| crystal | space group | system | theory | remark | minimum P–Se interatomic distance in charge state +5 [Å] | minimum P–Se interatomic distance in charge state +3 [Å] | minimum P–Se interatomic distance in charge state -1 [Å] |
|---|---|---|---|---|---|---|---|
| monoclinic As$_2$Se$_3$ | C2/m, no. 12 | interstitial P | hybrid DFT (HSE06) | this charge state isn't settled | 2.16 | 2.25 | 2.18 |